Calculated properties

formula; symmetry; functional; remark; formation energy [eV/atom]
Al6N5As; P31m; DFT-PBEsol; -; -1.15
Ga5N3Sb2; R3m; r²SCAN+SOC; doubtful: it includes the strain energy of another functional's geometry; -0.20
Rb2AuInBr4; No. 10; DFT-r2SCAN; -; -1.22
RbKNaAs; No. 216; DFT-r2SCAN; -; -0.45
Li3BiS4; No. 121; r²SCAN+SOC; -; -0.84
Rh4Sb3AsSe4; R3; DFT-r2SCAN; -; -0.63
Li2Cd2BrCl5; P1; DFT-r2SCAN; -; -1.60
Zr2ScPt3Pd3In3; No. 44; DFT-r2SCAN; -; -0.91
Cs2Y2CaMgSe6; No. 38; DFT-PBEsol; -; -1.61
BaZnGa2Al; No. 119; MS-PBEl; -; -0.38
Ti2Ru3PtAl2; P4/mmm; DFT-HSE06; -; -1.10
InGa2AlAs4; No. 121; DFT-HSE06; -; -0.47
HfH2SeS; No. 12; DFT (LDA); doubtful: it includes the strain energy of another functional's geometry; -0.91
SnPd2Cu; No. 225; DFT-HSE06; -; -0.57
In2SiO; R-3m; DFT (LDA); -; -0.47
Ti8CuAgZn2; No. 139; DFT (LDA); doubtful: it includes the strain energy of another functional's geometry; -0.12
CaGa2Bi2O7; R32; SevenNet-l3i5 (machine-learned potential); -; -1.73
ZrTi2Ag; No. 123; MS-B86bl; -; -0.01
BaSr2AlO; P4/mmm; DFT-r2SCAN; -; -1.23
InGaAl2SbAs3; No. 8; DFT-HSE06; -; -0.11
Mg3Sn3Zn2O8; No. 99; DFT (LDA); doubtful: it includes the strain energy of another functional's geometry; -1.77
W2IrRh5; No. 38; DFT-HSE06; -; -0.37
zirconium germanate; No. 65; DFT (LDA); doubtful: it includes the strain energy of another functional's geometry; -2.86
Nb6Al2InC3; No. 8; PET-MAD-S 1.6 (machine-learned potential); -; -0.57